At the r2SCAN+rVV10 level, Pd2SnTe3 [P-3m1] shows a ratio of absorption cross-section to particle volume for a small sphere suspended in water at wavelengths of 400 to 700 nm of 15 μm²/μm³ and a ratio of absorption cross-section to particle volume for a small sphere suspended in water at wavelengths of 700 to 1350 nm of 3.6 μm²/μm³. According to r2SCAN, La5In4Ga [P4/mmm] has a ratio of absorption cross-section to particle volume for a small sphere suspended in water at wavelengths of 400 to 700 nm of 18 μm²/μm³ and a ratio of absorption cross-section to particle volume for a small sphere suspended in water at wavelengths of 700 to 1350 nm of 4.0 μm²/μm³. According to r2SCAN+rVV10, Ag1 K3 Te4 [Immm] has a ratio of absorption cross-section to particle volume for a small sphere suspended in water at wavelengths of 400 to 700 nm of 26 μm²/μm³ and a ratio of absorption cross-section to particle volume for a small sphere suspended in water at wavelengths of 700 to 1350 nm of 1.2 μm²/μm³. At the r2SCAN level, Ru3 V5 [Cmmm] shows a ratio of absorption cross-section to particle volume for a small sphere suspended in water at wavelengths of 400 to 700 nm of 7.4 μm²/μm³ and a ratio of absorption cross-section to particle volume for a small sphere suspended in water at wavelengths of 700 to 1350 nm of 3.0 μm²/μm³. According to r2SCAN, Al5 Ga8 Zn1 [I-4] has a ratio of absorption cross-section to particle volume for a small sphere suspended in water at wavelengths of 400 to 700 nm of 4.9 μm²/μm³ and a ratio of absorption cross-section to particle volume for a small sphere suspended in water at wavelengths of 700 to 1350 nm of 1.5 μm²/μm³. According to r2SCAN, V2MnRu5 [I4/mmm] has a ratio of absorption cross-section to particle volume for a small sphere suspended in water at wavelengths of 400 to 700 nm of 7.5 μm²/μm³ and a ratio of absorption cross-section to particle volume for a small sphere suspended in water at wavelengths of 700 to 1350 nm of 2.7 μm²/μm³. According to r2SCAN, Pd6AgSb [P4/mmm] has a ratio of absorption cross-section to particle volume for a small sphere suspended in water at wavelengths of 400 to 700 nm of 17 μm²/μm³ and a ratio of absorption cross-section to particle volume for a small sphere suspended in water at wavelengths of 700 to 1350 nm of 4.3 μm²/μm³. According to r2SCAN, YRh2Ir [R-3m] has a ratio of absorption cross-section to particle volume for a small sphere suspended in water at wavelengths of 400 to 700 nm of 12 μm²/μm³ and a ratio of absorption cross-section to particle volume for a small sphere suspended in water at wavelengths of 700 to 1350 nm of 3.0 μm²/μm³. At the r2SCAN level, In1 Sr1 Zn1 [Pnma] shows a ratio of absorption cross-section to particle volume for a small sphere suspended in water at wavelengths of 400 to 700 nm of 18 μm²/μm³ and a ratio of absorption cross-section to particle volume for a small sphere suspended in water at wavelengths of 700 to 1350 nm of 5.1 μm²/μm³. According to r2SCAN, Ga10 Ni1 Sr3 [Pmmm] has a ratio of absorption cross-section to particle volume for a small sphere suspended in water at wavelengths of 400 to 700 nm of 15 μm²/μm³ and a ratio of absorption cross-section to particle volume for a small sphere suspended in water at wavelengths of 700 to 1350 nm of 6.5 μm²/μm³. According to r2SCAN, Ag1 Al4 [I4/mmm] has a ratio of absorption cross-section to particle volume for a small sphere suspended in water at wavelengths of 400 to 700 nm of 4.4 μm²/μm³ and a ratio of absorption cross-section to particle volume for a small sphere suspended in water at wavelengths of 700 to 1350 nm of 1.5 μm²/μm³. According to r2SCAN, Au2InGa [C2/m] has a ratio of absorption cross-section to particle volume for a small sphere suspended in water at wavelengths of 400 to 700 nm of 6.1 μm²/μm³ and a ratio of absorption cross-section to particle volume for a small sphere suspended in water at wavelengths of 700 to 1350 nm of 2.0 μm²/μm³. At the r2SCAN level, Ga3 La1 [P63/mmc] shows a ratio of absorption cross-section to particle volume for a small sphere suspended in water at wavelengths of 400 to 700 nm of 14 μm²/μm³ and a ratio of absorption cross-section to particle volume for a small sphere suspended in water at wavelengths of 700 to 1350 nm of 3.0 μm²/μm³. At the r2SCAN level, Mg1 Sc4 [I4/mmm] shows a ratio of absorption cross-section to particle volume for a small sphere suspended in water at wavelengths of 400 to 700 nm of 24 μm²/μm³ and a ratio of absorption cross-section to particle volume for a small sphere suspended in water at wavelengths of 700 to 1350 nm of 7.1 μm²/μm³. At the r2SCAN level, Zr3Ni2RhAl3 [P-62m] shows a ratio of absorption cross-section to particle volume for a small sphere suspended in water at wavelengths of 400 to 700 nm of 13 μm²/μm³ and a ratio of absorption cross-section to particle volume for a small sphere suspended in water at wavelengths of 700 to 1350 nm of 4.2 μm²/μm³. According to r2SCAN+rVV10, Ca7Bi3N2 [Cmmm] has a ratio of absorption cross-section to particle volume for a small sphere suspended in water at wavelengths of 400 to 700 nm of 7.2 μm²/μm³ and a ratio of absorption cross-section to particle volume for a small sphere suspended in water at wavelengths of 700 to 1350 nm of 6.4 μm²/μm³.